First-principles data

Hg$_{3}$CdTe$_{4}$ in P-43m (temperature: 300, mass of: Cd, mass: 200.6) was studied in Boltzmann equation in r2SCAN+rVV10, with Cd's mass set to 200.6, where its average phonon linewidth-to-frequency ratio at 300 K from the r2SCAN Boltzmann transport equation with the mass of one element modified equals 5.96 %, its share of κ$_{lat}$ due to interband phonon tunnelling at 300 K (r2SCAN, Boltzmann equation, mass substitution on one element) equals 12.08 %, its r2SCAN BTE 4ph share of heat-carrying phonon scattering at T = 300 K with mass substitution on one element equals 56.6 % and its phonon MFP at 50% κ$_{L}$ accumulation at 300 K from the r2SCAN BTE with the atomic mass of one element modified equals 6.6 nm. Mn$_{3}$WO$_{6}$ in R-3 (temperature: 300, grain: 20, mass of: W, mass: 127.6) was studied in Boltzmann equation in r2SCAN, with W's mass set to 127.6, where its average phonon linewidth-to-frequency ratio at 300 K from the r2SCAN Boltzmann transport equation with the mass of one element modified equals 6.89 %, its share of κ$_{lat}$ due to interband phonon tunnelling at 300 K (r2SCAN, Boltzmann equation, mass substitution on one element) equals 38.11 %, its r2SCAN BTE 4ph share of heat-carrying phonon scattering at T = 300 K with mass substitution on one element equals 12.7 % and its phonon MFP at 50% κ$_{L}$ accumulation at 300 K from the r2SCAN BTE with the atomic mass of one element modified equals 12.9 nm. Within Boltzmann equation in r2SCAN, with Hg's mass set to 112.4, Hg2Ge2AsP3 in C2 (temperature: 300, mass of: Hg, mass: 112.4) is found to have an average phonon linewidth-to-frequency ratio at 300 K from the r2SCAN Boltzmann transport equation with the mass of one element modified of 1.78 %, a share of κ$_{lat}$ due to interband phonon tunnelling at 300 K (r2SCAN, Boltzmann equation, mass substitution on one element) of 2.36 %, a r2SCAN BTE 4ph share of heat-carrying phonon scattering at T = 300 K with mass substitution on one element of 19.8 % and a phonon MFP at 50% κ$_{L}$ accumulation at 300 K from the r2SCAN BTE with the atomic mass of one element modified of 77.1 nm. CrTeBr in Pmmn (temperature: 300, mass of: Te, mass: 32.1) was studied in Boltzmann equation in r2SCAN+rVV10, with Te's mass set to 32.1, where its average phonon linewidth-to-frequency ratio at 300 K from the r2SCAN Boltzmann transport equation with the mass of one element modified equals 0.84 %, its share of κ$_{lat}$ due to interband phonon tunnelling at 300 K (r2SCAN, Boltzmann equation, mass substitution on one element) equals 0.66 %, its r2SCAN BTE 4ph share of heat-carrying phonon scattering at T = 300 K with mass substitution on one element equals 12.3 % and its phonon MFP at 50% κ$_{L}$ accumulation at 300 K from the r2SCAN BTE with the atomic mass of one element modified equals 29.0 nm. Within Boltzmann equation in r2SCAN, with Li's mass set to 60, LiScVO$_{4}$ in Imma (temperature: 300, mass of: Li, mass: 60.0) is found to have an average phonon linewidth-to-frequency ratio at 300 K from the r2SCAN Boltzmann transport equation with the mass of one element modified of 3.42 %, a share of κ$_{lat}$ due to interband phonon tunnelling at 300 K (r2SCAN, Boltzmann equation, mass substitution on one element) of 12.32 %, a r2SCAN BTE 4ph share of heat-carrying phonon scattering at T = 300 K with mass substitution on one element of 10.5 % and a phonon MFP at 50% κ$_{L}$ accumulation at 300 K from the r2SCAN BTE with the atomic mass of one element modified of 10.8 nm. CoPt3O6 in Cmmm (temperature: 300, mass of: Co, mass: 236.0) was studied in Boltzmann equation in r2SCAN, with Co's mass set to 236, where its average phonon linewidth-to-frequency ratio at 300 K from the r2SCAN Boltzmann transport equation with the mass of one element modified equals 0.96 %, its share of κ$_{lat}$ due to interband phonon tunnelling at 300 K (r2SCAN, Boltzmann equation, mass substitution on one element) equals 1.08 %, its r2SCAN BTE 4ph share of heat-carrying phonon scattering at T = 300 K with mass substitution on one element equals 7.7 % and its phonon MFP at 50% κ$_{L}$ accumulation at 300 K from the r2SCAN BTE with the atomic mass of one element modified equals 31.5 nm. GdInO$_{3}$ in P6$_{3}$cm (temperature: 300, mass of: In, mass: 27.0) was studied in Boltzmann equation in r2SCAN, with In's mass set to 27, where its average phonon linewidth-to-frequency ratio at 300 K from the r2SCAN Boltzmann transport equation with the mass of one element modified equals 1.70 %, its share of κ$_{lat}$ due to interband phonon tunnelling at 300 K (r2SCAN, Boltzmann equation, mass substitution on one element) equals 5.81 %, its r2SCAN BTE 4ph share of heat-carrying phonon scattering at T = 300 K with mass substitution on one element equals 3.1 % and its phonon MFP at 50% κ$_{L}$ accumulation at 300 K from the r2SCAN BTE with the atomic mass of one element modified equals 130.6 nm. Within Boltzmann equation in r2SCAN+rVV10, with Te's mass set to 64, La$_{2}$GaTe in Cmcm (temperature: 300, mass of: Te, mass: 64.0) is found to have an average phonon linewidth-to-frequency ratio at 300 K from the r2SCAN Boltzmann transport equation with the mass of one element modified of 1.61 %, a share of κ$_{lat}$ due to interband phonon tunnelling at 300 K (r2SCAN, Boltzmann equation, mass substitution on one element) of 2.21 %, a r2SCAN BTE 4ph share of heat-carrying phonon scattering at T = 300 K with mass substitution on one element of 9.7 % and a phonon MFP at 50% κ$_{L}$ accumulation at 300 K from the r2SCAN BTE with the atomic mass of one element modified of 34.4 nm. Within Boltzmann equation in r2SCAN+rVV10, with Te's mass set to 32.1, Cu2TeS in P-4m2 (temperature: 300, mass of: Te, mass: 32.1) is found to have an average phonon linewidth-to-frequency ratio at 300 K from the r2SCAN Boltzmann transport equation with the mass of one element modified of 2.43 %, a share of κ$_{lat}$ due to interband phonon tunnelling at 300 K (r2SCAN, Boltzmann equation, mass substitution on one element) of 0.91 %, a r2SCAN BTE 4ph share of heat-carrying phonon scattering at T = 300 K with mass substitution on one element of 21.9 % and a phonon MFP at 50% κ$_{L}$ accumulation at 300 K from the r2SCAN BTE with the atomic mass of one element modified of 76.9 nm. Within Boltzmann equation in r2SCAN, with Mn's mass set to 24.3, Mg$_{2}$MnF$_{6}$ in P4$_{2}$/mnm (temperature: 300, mass of: Mn, mass: 24.3) is found to have an average phonon linewidth-to-frequency ratio at 300 K from the r2SCAN Boltzmann transport equation with the mass of one element modified of 1.80 %, a share of κ$_{lat}$ due to interband phonon tunnelling at 300 K (r2SCAN, Boltzmann equation, mass substitution on one element) of 8.74 %, a r2SCAN BTE 4ph share of heat-carrying phonon scattering at T = 300 K with mass substitution on one element of 9.8 % and a phonon MFP at 50% κ$_{L}$ accumulation at 300 K from the r2SCAN BTE with the atomic mass of one element modified of 14.3 nm. Within Boltzmann equation in r2SCAN+rVV10, with Hg's mass set to 112.4, Hg$_{2}$CdTe$_{2}$S in Cmc2$_{1}$ (temperature: 300, mass of: Hg, mass: 112.4) is found to have an average phonon linewidth-to-frequency ratio at 300 K from the r2SCAN Boltzmann transport equation with the mass of one element modified of 9.43 %. Within Boltzmann equation in r2SCAN, with Te's mass set to 183.8, NiTeO4 in P21/c (temperature: 300, mass of: Te, mass: 183.8) is found to have an average phonon linewidth-to-frequency ratio at 300 K from the r2SCAN Boltzmann transport equation with the mass of one element modified of 0.92 %, a share of κ$_{lat}$ due to interband phonon tunnelling at 300 K (r2SCAN, Boltzmann equation, mass substitution on one element) of 1.01 %, a r2SCAN BTE 4ph share of heat-carrying phonon scattering at T = 300 K with mass substitution on one element of 3.6 % and a phonon MFP at 50% κ$_{L}$ accumulation at 300 K from the r2SCAN BTE with the atomic mass of one element modified of 62.7 nm. LiSmS$_{2}$ in R-3m (temperature: 300, mass of: Li, mass: 23.0) was studied in Boltzmann equation in r2SCAN, with Li's mass set to 23, where its average phonon linewidth-to-frequency ratio at 300 K from the r2SCAN Boltzmann transport equation with the mass of one element modified equals 19.1 %. Within Boltzmann equation in r2SCAN, with Mn's mass set to 300, Mn$_{2}$CrSbO$_{6}$ in R3 (temperature: 300, mass of: Mn, mass: 300.0) is found to have an average phonon linewidth-to-frequency ratio at 300 K from the r2SCAN Boltzmann transport equation with the mass of one element modified of 1.46 %, a share of κ$_{lat}$ due to interband phonon tunnelling at 300 K (r2SCAN, Boltzmann equation, mass substitution on one element) of 2.39 %, a r2SCAN BTE 4ph share of heat-carrying phonon scattering at T = 300 K with mass substitution on one element of 13.4 % and a phonon MFP at 50% κ$_{L}$ accumulation at 300 K from the r2SCAN BTE with the atomic mass of one element modified of 112.8 nm. Mg$_{2}$InN in P6$_{3}$/mmc (temperature: 300, mass of: In, mass: 300.0) was studied in Boltzmann equation in r2SCAN, with In's mass set to 300, where its average phonon linewidth-to-frequency ratio at 300 K from the r2SCAN Boltzmann transport equation with the mass of one element modified equals 3.96 %, its share of κ$_{lat}$ due to interband phonon tunnelling at 300 K (r2SCAN, Boltzmann equation, mass substitution on one element) equals 0.72 %, its r2SCAN BTE 4ph share of heat-carrying phonon scattering at T = 300 K with mass substitution on one element equals 11.9 % and its phonon MFP at 50% κ$_{L}$ accumulation at 300 K from the r2SCAN BTE with the atomic mass of one element modified equals 12.4 nm. SrZrP$_{2}$ in R-3m (temperature: 300, mass of: Zr, mass: 178.5) was studied in Boltzmann equation in r2SCAN, with Zr's mass set to 178.5, where its average phonon linewidth-to-frequency ratio at 300 K from the r2SCAN Boltzmann transport equation with the mass of one element modified equals 1.12 %, its share of κ$_{lat}$ due to interband phonon tunnelling at 300 K (r2SCAN, Boltzmann equation, mass substitution on one element) equals 1.11 %, its r2SCAN BTE 4ph share of heat-carrying phonon scattering at T = 300 K with mass substitution on one element equals 7.1 % and its phonon MFP at 50% κ$_{L}$ accumulation at 300 K from the r2SCAN BTE with the atomic mass of one element modified equals 22.7 nm.